Calculations on the N_{i}–F_{O} complex in baddeleyite-type HfO2 (charge +1, spin 1/2, on the O site with 3 Hf at a mean 2.08 Å, about C1 symmetry, nucleus: F with 3 Hf at 2.15 to 2.26 Å and 1 O at 2.45 Å, part of the defect, 2.54 Å from the atom with the most spin) with HSE06 (remark: this charge is never the stable one; in a test radical the isotropic part was over 25% off the all-electron value) yield a principal fluorine-19 hyperfine coupling closest to zero of -4.40 MHz, an intermediate-magnitude principal value of the ¹⁹F hyperfine tensor of -6.34 MHz, a ¹⁹F hyperfine A-tensor eigenvalue with the largest absolute value of 13.7 MHz and an AFC^core(¹⁹F) of -1.81 MHz.